S on a lattice site in P (phosphorus) (Cmce) (1 out of 24) was studied in r2SCAN+rVV10, where its density of states within about 0.4 eV of the Fermi level equals 0.141 states/eV per atom.

The (11-20) face of ordered ZnS0.5Se0.5 (R3m) (3.9 Å slab) was studied in GGA-PBE, where its ionization energy equals 5.98 eV.

ordered In0.5Ga0.5Te (R-3m) was studied in GGA-PBEsol, where its lattice constant a equals 4.218 Å, its lattice constant c equals 20.88 Å, its density equals 6.809 g/cm³, its mean distance to the nearest neighbour equals 2.969 Å and its shortest distance between two atoms equals 2.944 Å.

Within r2SCAN meta-GGA, Te substituting for Sb (site 3 of 5) in In4GaSb5 (R3m) (5% Te) is found to have a density of states within about 0.4 eV of the Fermi level of 0.088 states/eV per atom.

Within DFT-LDA, a neutral Si-site vacancy (site 1 of 2) in ordered Sn0.25Si0.75O2 (Cmmm) (cell size N_atoms = 24) (remark: doubtful: the moment doesn't fit the electron count, so bands are partly filled on this k-mesh) is found to have a net spin moment of the cell of 3.655 μB and a largest spin moment on one atom of 0.438 μB.

Within r2SCAN+rVV10, PdNi7Ge4Si4 (Pm) (remark: doubtful: it includes the strain energy of another functional's geometry) is found to have a formation energy of -0.38 eV per atom.

Bi2S3 (R-3m) was studied in HSE06@PBE, where its calculated smallest direct gap equals 1.270 eV. In experiments on Bi2S3 (Pnma), the smallest direct gap is 1.7 eV (electrodeposited film).

Within GGA-PBEsol, the (110) surface of L10 NiPt (P4/mmm) (5.7 Å film) is found to have a magnetic moment of 0.52 μB per atom.

Within GGA-PBE, the (11-20) face of CuPt-ordered InAs0.5Sb0.5 (R3m) (9.1 Å slab) is found to have a mean distance to the nearest neighbour of 2.715 Å, a distance between the film's outermost nuclei of 7.767 Å and a shortest distance between two atoms of 2.659 Å.

A substitutional Ga impurity at the Ge site in PtPdGeSi (Pmn21) (dopant: Ga, 12.5%) was studied in r2SCAN meta-GGA, where its density of states within about 0.4 eV of the Fermi level equals 0.255 states/eV per atom.

Within PET-MAD-S 1.6+D3(BJ) (machine-learned potential), TiBr4 (titanium tetrabromide) (P2/c) is found to have a formation energy of -1.56 eV per atom. Experimentally, TiBr4 (Pa-3) has a formation enthalpy of -616.7 kJ/mol (298 K).

A neutral P vacancy in In2PSb (R3m) (28-atom cell, from the pure elements) was studied in GGA-PBEsol, where its formation energy equals 1.76 eV.